First-principles data

Q: What does optB88-vdW give for HfNbSi2 (Immm)?
A: The average DOS within approximately ±0.2 eV of the Fermi level is 0.401 states/eV per atom and the Fermi velocity averaged over the Fermi surface is 6.314 10⁵ m/s.

Task: estimate the DFT (PBEsol) result for IrCo2NiAl4 (Pmmm) ((001)-plane biaxial strain: -2.25%).
Answer: average DOS within approximately ±0.2 eV of the Fermi level 0.459 states/eV per atom, spin polarization P close to the Fermi level 2.80 %, maximum local spin moment 0.134 μB, strain energy 6.880 meV atom⁻¹ and avg. in-plane stress (+ = tension) -3.706 GPa

Q: What does DFT (PBEsol) give for Na2V2O3S3 (R3m) (remark: doubtful)?
A: The average DOS within approximately ±0.2 eV of the Fermi level is 0.302 states/eV per atom.

Task: estimate the PBE+D3(BJ) result for BiNbSe2Te2 (P-6m2).
Answer: average DOS within approximately ±0.2 eV of the Fermi level 0.677 states/eV per atom

Task: estimate the r2SCAN meta-GGA result for In2NP (P3m1) ((10-10) plane strained biaxially by +1.6%, remaining dimensions unchanged).
Answer: average DOS within approximately ±0.2 eV of the Fermi level 0.103 states/eV per atom, strain energy 6.361 meV atom⁻¹ and avg. in-plane stress (+ = tension) 3.158 GPa

Q: What does DFT (PBEsol) give for HfVCSi (R3m)?
A: The average DOS within approximately ±0.2 eV of the Fermi level is 0.697 states/eV per atom, the Fermi velocity averaged over the Fermi surface is 2.855 10⁵ m/s, the spin polarization P close to the Fermi level is 0.23 % and the maximum local spin moment is 0.327 μB.

Task: estimate the r2SCAN meta-GGA result for PtTe (R-3m) ((0001) plane strained biaxially by +1.5%, remaining dimensions unchanged).
Answer: average DOS within approximately ±0.2 eV of the Fermi level 0.465 states/eV per atom and Fermi velocity averaged over the Fermi surface 7.849 10⁵ m/s

Q: What does DFT (PBEsol) give for Nb2CN (Pmc21) (under 4.5 GPa)?
A: The average DOS within approximately ±0.2 eV of the Fermi level is 0.601 states/eV per atom.